At the LAK on r2SCAN geometries level, an In atom (bonded to 5 O; 3.09 Å from the defect) at interstitial H (charge -1; as H on metal; nearest metals Zn at 1.6 Å, Zn at 1.7 Å, In at 3.1 Å, In at 3.4 Å and Zn at 3.4 Å) in amorphous In-Ga-Zn oxide (In:Ga:Zn = 5:1:6) (remark: such values missed their lab check, which had only other elements; a learned potential made the glass; usually not the lowest form at this charge; includes a lasting rearrangement of the glass) shows a nuclear quadrupole interaction constant C_Q(¹¹⁵In) of 398 MHz.
According to HSE06 ΔSCF, an O atom (bonded to 1 Al at 1.80 Å, 1 Ga at 2.00 Å and 1 In at 2.14 Å; 5.0 Å from the defect's centre; 0.1 Å into the amorphous Al2O3 from the interface) at an O vacancy (charge 0; at the interface) in a stack of cation-terminated In<sub>0.5</sub>Ga<sub>0.5</sub>As(001)/Al<sub>2</sub>O<sub>3</sub> heterostructure (remark: atoms' shifts narrowly missed their lab check; one small model of the interface; the alloy is an ordered stand-in; includes a wider rearrangement of the stack; its carriers may lie in a trap of the stack's own; atoms move off their sites) has an O 1s core-electron binding energy shift (ΔCEBE), zeroed at the interior average of the amorphous Al<sub>2</sub>O<sub>3</sub> film without the defect of -0.75 eV.
At the r2SCAN+rVV10 level, a supported Sb_2 cluster on 1L PtSe<sub>2</sub> (1T polytype) (lowest-energy geometry found, no chemical reaction with the support) (remark: this method missed its lab check) shows an average binding energy per atom of the supported cluster, free-atom reference (positive = bound) of 1.68 eV.
At the DD-r2SCAN level, the Ge<sub>Zr</sub>-N<sub>O</sub> associate in monoclinic ZrO<sub>2</sub> [P2<sub>1</sub>/c] (lowest-energy configuration for each charge state) (remark: not checked against measurements) shows a min eig(P<sub>ij</sub>), elastic dipole tensor, q = +1, E<sub>F</sub> − E<sub>VBM</sub> = 0 (positive for expansion) of -5.2 eV, a middle of the three eigenvalues of the elastic dipole P, charge state q = +1, Fermi level pinned at the VBM, P > 0 for expansion of -3.3 eV and a largest principal elastic dipole component, q = +1, Fermi level referenced to and set at the VBM (positive sign for lattice dilation) of 1.9 eV.
According to ωB97X-D3(BJ), the gas-phase abstraction by OH from the nickel aminoalkoxide Ni(dmap)2, yielding Ni(CH<sub>3</sub>N(CH<sub>2</sub>)CH<sub>2</sub>CH(CH<sub>3</sub>)O)(dmap) and H<sub>2</sub>O (dmap: 1-dimethylamino-2-propoxide) has a reacting C-H bond length in reactant 1 of 1.10 Å, a MBO of the reacting C–H bond in reactant 1 of 0.96, a Hirshfeld charge of Ni in the first reactant of 0.17 e and a q(C) at the reaction center of reactant 1 (Hirshfeld) of -0.05 e.
At the r2SCAN+rVV10 level, the band of the skeletal bend at N bonded to two C, Ru and Ta (mixed with the Ta-N stretch of N bonded to two C, Ru and Ta; rock of CH3 bonded to N; the higher in wavenumber of 2 such; 2 modes per cell) at the reacting site after the step Ta(NMe2)5 → Ta(NMe2)4* + NMe2* on bare ruthenium (0001) substrate (supercell cross-section 1.0 nm²) (remark: the product may have lower forms) shows a share of the assigned vibration in the band of 39 %.
At the r2SCAN level, Si on Hf's site next to Si on Hf's site in HfSiO4 [I41/amd] (charge -2) shows a QTAIM charge of a single O atom 2.8 Å away from the defect centre of -1.60 e, a QTAIM charge of a single O atom 3.0 Å away from the defect centre of -1.45 e, a QTAIM charge of a single O atom 3.1 Å away from the defect centre of -1.50 e, a QTAIM charge of a single O atom 3.2 Å away from the defect centre of -1.60 e, a QTAIM charge of a single O atom 3.3 Å away from the defect centre of -1.49 e and a Bader charge of one O atom 3.6 Å from the defect center (lower value of the 2 types at that distance) of -1.61 e.
According to RPBE on r2SCAN+rVV10 geometries, a short-circuited capacitor of tetragonal P4mm KNbO<sub>3</sub>(001) with TiN(001) electrodes (16 cation planes thick, ending in NbO2 below and KO above, rock-salt TiN strained to fit the film, started as one domain, polarized toward the top interface, polarity named as it started) (remark: not checked against measurements; the electrode is strained by up to 6.0%; the film split into two opposed domains, so its polarization and field are only means; carriers spilled into the film in r2SCAN+rVV10, so barriers and fields reflect a pinned band edge, not the interface; rough, as the potential in the film isn't linear) has an out-of-plane electric field in the film (negative when opposite to the polarization) of -1.0 MV/cm.
According to rev-vdW-DF2, an ordered monolayer of the phosphonic acid C7H9O3P (R-PO(OH)2 → RPO3H* + ½ H2, R = benzyl) on unmodified RuAl (110) surface (packing density 3.19 molecules/nm², 2 per supercell) (remark: this kind of calculation missed its lab check; r2SCAN+rVV10's magnetism here may be an artefact; such tilts were far too large) has a tail tilt ⟨θ⟩ from the surface normal of 60 deg.
At the r2SCAN level, the Zn<sub>Si</sub>-Cr<sub>i</sub> associate in Si (net spin moment: 4 μB for charge 0, 5 μB for charge -1) (remark: this method missed its lab check) shows a (-1/0) level relative to the valence band maximum of 0.66 eV and a (-1/0) level's depth below the conduction band minimum of 0.11 eV.
According to r2SCAN, Bi diffusing by the vacancy mechanism in Ti<sub>5</sub>Si<sub>3</sub> [P6<sub>3</sub>/mcm] (substitutional on the Ti site, paired with V_Ti) (remark: not checked against measurements; activation energies built on it missed their lab check) has a migration energy along [001] of 2.48 eV, an E<sub>m</sub> (3D), upper bound of 3.78 eV and an E<sub>saddle</sub>,max (solute hops) − E<sub>min</sub> (solute–vacancy pair) of 2.48 eV.
According to r2SCAN + T-matrix, Ti on Mg's site in MgO [Fm-3m] (charge +2) (remark: not checked against measurements; the defect's scattering is probably a little low; a charged defect's resonance can depend on the cell's size) has a lowest resonance frequency in phonon scattering from the phase shifts, including broad resonances of 11 THz.